Calculated properties

Formula  Symmetry  Method  B0 [GPa]
orthorhombic Ag2Na3F5  Immm  PBE  49